DFT results

r2SCAN+rVV10 gives (001)-oriented polar orthorhombic ZrO2 (space group Pca2_1) between short-circuited (110)-oriented molybdenum electrodes (8 cation planes thick, bcc Mo strained to fit the film, abrupt single-domain model, polarization counted from cubic fluorite, with 1/2 O added and 1/2 H added for each outermost cation at its top interface, polarized away from the top interface) (remark: not checked against measurements) an out-of-plane electric field E_film (negative if opposed to the polarization P) of 0.7 MV/cm.
TASK on r2SCAN+rVV10 geometries gives the W(110)/w-Al0.67Sc0.33N(0001)/W(110) capacitor in short circuit (8 cation planes thick, ordered alloy with zigzag chains of the rarer cation, bcc W strained to fit the film, abrupt single-domain model, with 1/3 N added for each outermost cation at its top interface, polarized away from the top interface) (remark: not checked against measurements) an out-of-plane electric field E_film (negative if opposed to the polarization P) of 1.3 MV/cm.